Calculated properties

[PBEsol on HSE06 geometries] o-hafnium(IV) oxide (Pca2_1, orthorhombic), C-for-O substitution adjacent to a Ti-for-Hf substitution, charge -1, spin 1/2, on the O site with 3 Hf at a mean 2.10 Å, about C1 symmetry, nucleus: Hf with 6 O at 2.03 to 2.29 Å and 1 C at 2.25 Å, 2.25 Å from the atom with the most spin (remark: this charge is never the stable one; the electron may be partly the host's own): integrated spin magnetization in the atom's Voronoi volume = 0.010 electrons